Computed values

formula  symmetry  method  remark  ΔE_mix vs. I-4m2 LaGeSi and I-4m2 ScGeSi [meV per atom]
Sc3LaGe4Si4  C222, #21  DFT-PBE  doubtful: the cell and its end members may not have kept one structure  24.22